First-principles data

We ran r2SCAN+U on a (01-12)-oriented rhombohedral MoTeO6 surface (#148) (on: anion) and found that its adsorption energy of atomic hydrogen on a surface anion is -1.01 eV. We ran r2SCAN+U on a (211)-oriented cubic Mn2Ho2O7 surface (#227) (on: anion) and found that its adsorption energy of atomic hydrogen on a surface anion is -2.58 eV. When the (10-1) surface of CmTi2O6 (C2/m) (on: anion) is calculated with r2SCAN+U, the adsorption energy of atomic hydrogen on a surface anion is -2.02 eV. When a (100)-oriented monoclinic Ta7PbO19 surface (#5) (on: anion) is calculated with r2SCAN, the adsorption energy of atomic hydrogen on a surface anion is -2.63 eV. We ran r2SCAN+U on the (001) surface of Cu2Mg22MnO28 (C2/m) (on: anion) and found that its adsorption energy of atomic hydrogen on a surface anion is -1.70 eV. We ran r2SCAN on a (100)-oriented tetragonal ScBiO4 surface (#109) (on: anion) and found that its adsorption energy of atomic hydrogen on a surface anion is -2.36 eV. When the (100) surface of CaCu3Ti4O12 (Im-3) (on: anion) is calculated with r2SCAN, the adsorption energy of atomic hydrogen on a surface anion is -0.70 eV. When a (010)-oriented triclinic WCuO4 surface (#2) (on: anion) is calculated with r2SCAN+U, the adsorption energy of atomic hydrogen on a surface anion is -0.82 eV. We ran r2SCAN on the (001) surface of Ba29MoO32 (Cmmm) (on: anion) and found that its adsorption energy of atomic hydrogen on a surface anion is -0.27 eV. We ran r2SCAN+U on the (010) surface of Sr2FeScO5 (Ima2) (on: anion) and found that its adsorption energy of atomic hydrogen on a surface anion is -1.78 eV. We ran r2SCAN on a (001)-oriented monoclinic Mo6Mg2BiCeO24 surface (#4) (on: anion) and found that its adsorption energy of atomic hydrogen on a surface anion is -2.86 eV. We ran r2SCAN+U on a (101)-oriented tetragonal Ti15FeO32 surface (#119) (on: anion) and found that its adsorption energy of atomic hydrogen on a surface anion is -2.33 eV. We ran r2SCAN+U on a (02-1)-oriented triclinic V2Sc4O11 surface (#2) (on: anion) and found that its adsorption energy of atomic hydrogen on a surface anion is -0.58 eV. When a (201)-oriented orthorhombic VCoO4 surface (#62) is calculated with r2SCAN+U, the adsorption energy of atomic hydrogen on a surface anion is -2.28 eV. We ran r2SCAN on the (11-20) surface of LiCa3CuO6 (R-3c) (on: anion) and found that its adsorption energy of atomic hydrogen on a surface anion is -2.31 eV. When a (001)-oriented triclinic Ba6Mo5O24As surface (#2) is calculated with r2SCAN, the adsorption energy of atomic hydrogen on a surface anion is -2.65 eV.